Compound; Case; Theory; Remark; Result
amorphous TiO2 film surface with an areal OH density of 4.1/nm²; "tricarbonyl(trimethylenemethane)ruthenium adsorbed on a full inhibitor layer of ethanol (bound by EtOH + OH* → C2H5O* + H2O; 4.1 per nm²), 1.46 nm² supercell, gas pressure 10 Pa"; transition-state theory on ωB97M-V//r2SCAN+rVV10; "not checked against measurements; one patch of a glass that a learned potential made; with estimated vibrations"; log10 θeq of the intact molecule at 250 °C, neglecting reactions -7.3
methylated amorphous SiO2 (a model of SiOCH), with 2.8 Si-CH3 and 1.4 OH per nm²; RuO4 adsorbed, 1.45 nm² cell, gas at 10 Pa; transition-state theory on rev-vdW-DF2//r2SCAN+rVV10; "not checked against measurements; a lower, reacted state exists; one patch of a glass that a learned potential made; the slab may have a lower form"; log10 θeq of the intact molecule at 250 °C, neglecting reactions -7.7
clean (001) surface of C54-TiSi2; "MoO2Cl2 adsorbed on a full inhibitor layer of trimethoxy(propyl)silane (bound by Si(nPr)(OMe)3 → SiC5H13O2* + CH3O*; 1.3 per nm²), 1.57 nm² supercell, gas pressure 10 Pa"; transition-state theory on optB88-vdW//r2SCAN+rVV10; "not checked against measurements; the slab has a lower form; with estimated vibrations"; log10 θeq of the intact molecule at 400 °C, neglecting reactions 0.0
Ru (0001), bare; "(2,4-dimethylpentadienyl)(ethylcyclopentadienyl)ruthenium adsorbed on a full inhibitor layer of 3-hexyne (bound by hexyne → C6H9* + ½ H2; 3.2 per nm²), less one molecule per cell,, 1.57 nm² supercell, gas pressure 10 Pa"; transition-state theory on r2SCAN+rVV10; "not checked against measurements; with estimated vibrations"; log10 θeq of the intact molecule at 250 °C, neglecting reactions -9.8